First-principles data

Calculations on mobile holes (h⁺) in MoCr₂Si₆ in C222, #21 with HSE06 + spin-orbit coupling yield a Seebeck coefficient at 900 K (doping 1e+18 per cm³) of 614 μV/K, a Seebeck coefficient at 900 K (doping 1e+19 per cm³) of 519 μV/K, a Seebeck coefficient at 900 K (doping 1e+20 per cm³) of 326 μV/K and a Seebeck coefficient at 900 K (doping 1e+21 per cm³) of 162 μV/K.
With DFT-r2SCAN, we obtain for Ba2SrSc2O6 in I4/mmm (at 300 K) a median free path (heat carriers) of 13 nm, a median speed (heat carriers) of 2.8 km/s and a median lifetime (heat carriers) of 6.0 ps.